{"formula": "TiWMo2Si8", "sg": "P4/mmm", "case": "neutral W vacancy, 48-atom cell", "xc": "r2SCAN+SOC", "average DOS within approximately ±0.4 eV of the Fermi level [states/eV per atom]": 0.249}
{"formula": "MnRhP", "sg": "P-62m", "case": "arsenic atom occupying a phosphorus lattice site (AsP) (next to 3 Mn and 6 Rh), 1 out of 9", "xc": "HSE06", "average DOS within approximately ±0.4 eV of the Fermi level [states/eV per atom]": 0.375, "spin polarisation in the vicinity of the Fermi level [%]": -12.85, "total spin magnetic moment of the cell [μ_B]": 31.67, "maximum atom-resolved spin moment [μ_B]": 4.065}
{"formula": "B1 cadmium selenide", "xc": "PBEsol", "average DOS within approximately ±0.4 eV of the Fermi level [states/eV per atom]": 0.329}
{"formula": "VSn2NbS8", "sg": "P2/m", "case": "chlorine atom occupying a sulfur lattice site (Cl(S)) (site 2 of 4), 1 out of 16", "xc": "rVV10", "average DOS within approximately ±0.4 eV of the Fermi level [states/eV per atom]": 0.268, "spin polarisation in the vicinity of the Fermi level [%]": 41.85, "total spin magnetic moment of the cell [μ_B]": 4.703, "maximum atom-resolved spin moment [μ_B]": 1.649}
{"formula": "La3Te2S", "sg": "P-3m1", "xc": "HISS", "average DOS within approximately ±0.4 eV of the Fermi level [states/eV per atom]": 0.492}
{"formula": "MoPd6Zn", "sg": "P4/mmm", "xc": "r2SCAN", "average DOS within approximately ±0.4 eV of the Fermi level [states/eV per atom]": 0.570}
{"formula": "Zr6AuGa", "sg": "Pm-3", "case": "zinc atom occupying a gallium lattice site (ZnGa), 1 out of 4", "xc": "PBEsol", "average DOS within approximately ±0.4 eV of the Fermi level [states/eV per atom]": 0.912}
{"formula": "ordered Hf0.6Zr0.4S1.6Te0.4", "sg": "P-3m1", "case": "neutral sulfur on the tellurium site (STe), 45-atom supercell", "xc": "HISS", "average DOS within approximately ±0.4 eV of the Fermi level [states/eV per atom]": 0.136}
{"formula": "CaYAgCu", "sg": "F-43m", "case": "zinc atom occupying a silver lattice site (ZnAg), 1 out of 8", "xc": "HSE06", "average DOS within approximately ±0.4 eV of the Fermi level [states/eV per atom]": 0.622}
{"formula": "Ba4Ag2O", "sg": "P21/m", "xc": "BLYP", "average DOS within approximately ±0.4 eV of the Fermi level [states/eV per atom]": 0.659}
{"formula": "Ta4NbVN6", "sg": "P-6", "case": "neutral vanadium on the tantalum site (site 1 of 3), 36-atom supercell", "xc": "PBEsol", "average DOS within approximately ±0.4 eV of the Fermi level [states/eV per atom]": 0.201}
{"formula": "WRhPtNi", "sg": "I-4m2", "case": "Cu substituting for Pt, 1 in 8", "xc": "AM05", "average DOS within approximately ±0.4 eV of the Fermi level [states/eV per atom]": 0.726}
{"formula": "SrPdNiZn", "sg": "R3m", "xc": "HSE12", "average DOS within approximately ±0.4 eV of the Fermi level [states/eV per atom]": 0.296}
{"formula": "AgCu2", "sg": "Fd-3m", "xc": "rMS-RPBEl", "average DOS within approximately ±0.4 eV of the Fermi level [states/eV per atom]": 0.314}
{"formula": "CoAl6Si2", "sg": "P-62m", "case": "germanium atom occupying a silicon lattice site (GeSi), doped with 8.33% germanium", "xc": "vdW-DF-C09", "average DOS within approximately ±0.4 eV of the Fermi level [states/eV per atom]": 0.262}
{"formula": "V3Ir5", "sg": "Amm2", "case": "rhodium atom occupying an iridium lattice site (Rh(Ir)) (site 2 of 3), 1 out of 20", "xc": "HISS", "remark": "doubtful: the cells may be in different spin or electronic states, so their differences needn't come from the stated change", "average DOS within approximately ±0.4 eV of the Fermi level [states/eV per atom]": 0.454}